First-principles data

At the r²SCAN level, Nb2 Ru1 Ta2 [I4/mmm, No. 139] shows a cell length a of 3.216 Å, a unit-cell parameter c of 16.40 Å, a mass density of 12.70 g/cm3, a mean nearest-neighbour distance of 2.781 Å and a mean interatomic distance between ruthenium and its 8 nearest neighbouring atoms of 2.771 Å.

At the PET-OMat-S+D3(BJ) (machine-learned potential) level, Cs1 Sb1 Zn1 [P$\bar{6}$m2, No. 187] shows a formation energy from the elements of -0.3 eV per atom.

At the HSE level, Sr2SbAs5 [Cm] shows a theoretical E$_{gap}$ of 0.7 eV.

At the GAM level, V2C [R-3m] (on the lattice of Mo2C) shows a basal-plane resistivity scaling figure of merit (ρ$_{0λ}$) of 14.17 10⁻¹⁶ Ω m² and a ρ$_{0λ}$ along c of 11.81 10⁻¹⁶ Ω m².

At the PET-MAD-S 1.6 (machine-learned potential) level, I6 Pd1 Ra1 [R$\bar{3}$m, No. 166] shows an elastic modulus C$_{44}$ of 10.39 GPa, a VRH Poisson's ratio of 0.305, a longitudinal wave velocity of the polycrystalline aggregate of 2.274 km/s, a polycrystalline shear wave velocity of 1.205 km/s and a Debye characteristic temperature from elastic data of 118.2 K.

At the PBEsol+D3(BJ) level, Au1 Ba1 P1 Sr1 [F$\bar{4}$3m, No. 216] shows an electron effective mass of 0.11 m_0.

At the GGA-PBEsol level, Cr1 Ir3 Ni3 V1 [P$\bar{6}$m2, No. 187] shows a Debye characteristic temperature from elastic data of 443.8 K.

At the rev-vdW-DF2 level, Cu1 Hf1 Ir1 [Cmcm, No. 63] shows a formation energy from the elements of -0.7 eV per atom.

At the r²SCAN level, Ni1 Rh1 Ti2 [P4/mmm, No. 123] shows an electronic DOS in a window of about ±0.2 eV centered on the Fermi energy of 1.113 states/eV per atom, an average Fermi velocity of 2.784 10⁵ m/s, an isotropic shear modulus μ (Hill approximation) of 48.49 GPa, an isotropic Young's modulus in the Voigt–Reuss–Hill (VRH) scheme of 134.1 GPa, an elastic modulus C$_{11}$ of 251.0 GPa and an elastic modulus C$_{12}$ of 152.8 GPa.

According to PET-OMAD-S (machine-learned potential), Al1 Pt1 Sn1 [F$\bar{4}$3m, No. 216] has a volume of 19 Å³ per atom.

According to BEEF-vdW, Au1 Cu2 In1 Sn2 [P$\bar{4}$m2, No. 115] has an electronic DOS in a window of about ±0.2 eV centered on the Fermi energy of 0.386 states/eV per atom.

According to GGA-PBEsol, Al1 Mo3 Ru4 [Cmmm, No. 65] has an electrical resistivity at 300 K of 22 μΩ·cm.